{"formula": "K2NiF4-type Ca2SiO4", "xc": "B3PW91", "calculated largest energy gap near the Fermi level [eV]": 6.418, "calculated E_gap (HOMO-LUMO) [eV]": 6.418}
{"formula": "trigonal CaMg2S3(11-20) surface", "sg": "P-3m1", "case": "film thickness 9.4 Å", "xc": "DFT (r2SCAN)", "ionisation energy [eV]": 4.88}
{"formula": "Ti2CrZn", "sg": "P4/mmm", "case": "(110) surface, 8.7 Å film", "xc": "r2SCAN+rVV10", "calculated band-gap energy [eV]": 0.00}
{"formula": "tetragonal CaSc2Pt3(110) surface", "sg": "P4/mmm", "case": "film thickness 9.2 Å", "xc": "MS-B86bl", "remark": "doubtful", "density of states within about 0.2 eV of the Fermi energy [states/eV per atom]": 0.503}
{"formula": "monoclinic Y4P4Te3Se", "sg": "Cm", "xc": "PET-MAD-S 1.6 (machine-learned potential)", "ΔHf [eV/atom]": -1.37}
{"formula": "rhombohedral Ba3Au", "sg": "R-3m", "xc": "PET-OMAD-S (machine-learned potential)", "VRH shear modulus G [GPa]": 4.95, "Hill-averaged Young's modulus [GPa]": 12.52, "single-crystal elastic constant C11 [GPa]": 19.91, "single-crystal elastic constant C12 [GPa]": 3.29, "single-crystal elastic constant C13 [GPa]": 3.93, "single-crystal elastic constant C33 [GPa]": 17.89}
{"formula": "CaZnGe", "sg": "P63/mmc", "case": "(11-20) surface, 6.4 Å film", "xc": "hybrid DFT (HSE06)", "density of states within about 0.2 eV of the Fermi energy [states/eV per atom]": 0.251}
{"formula": "tetragonal CaZnGa3(100) surface", "sg": "I4mm", "case": "film thickness 6.2 Å", "xc": "PET-MAD-S 1.6 (machine-learned potential)", "surface energy per unit area [J/m²]": 0.90}
{"formula": "tetragonal CoPt5Cu4(101) surface", "sg": "P4/mmm", "case": "film thickness 10.8 Å", "xc": "DFT (PBEsol)", "remark": "doubtful: the cells may differ in a second way, such as a distortion that only some of them made, so their differences needn't come from the stated change", "mean nearest-neighbour distance [Å]": 2.534, "slab thickness between the outermost nuclei [Å]": 10.12, "separation of the closest pair of atoms [Å]": 2.459}
{"formula": "M'-YTaO4", "sg": "P2/c", "case": "point defect Cd_Y, 1/4 substitution", "xc": "DFT (r2SCAN)", "total spin magnetic moment of the cell [μ_B]": 1, "largest local spin magnetic moment μ_spin [μ_B]": 0.165}
{"formula": "tetragonal CoPt2(100) surface", "sg": "I4/mmm", "case": "film thickness 4.0 Å", "xc": "hybrid DFT (HSE06)", "E_vac − EF [eV]": 4.49}
{"formula": "rhombohedral FeRh4Si2(10-11) surface", "sg": "R-3m", "case": "film thickness 3.5 Å", "xc": "DFT (r2SCAN)", "surface energy per unit area [J/m²]": 2.07}